Computed values

[PBEsol ΔSCF on HSE06 geometries] GeO2/Ge(001), Ge atom (bonded to 5 O at 1.75 to 2.00 Å; 3.3 Å from the defect's centre; 2.9 Å into the amorphous GeO2 from the interface) at interstitial H (charge -1; 0.1 Å into the amorphous GeO2 from the interface) in a stack (remark: atoms' shifts narrowly missed their lab check; one small model of the interface; includes a wider rearrangement of the stack; atoms move off their sites; includes this model's interface dipole): Ge 2p binding energy shift with respect to the average in the interior of defect-free germanium = 1.44 eV, Ge 2p ΔBE (initial-state part, ref. mean BE inside the Ge without the defect) = -0.24 eV, screening contribution to the Ge 2p binding-energy shift with respect to the average inside the germanium without the defect = 1.68 eV